Computed values

We ran GGA-PBEsol on TlAsH₄ in #5 and found that its m_e* is 0.54 mₑ.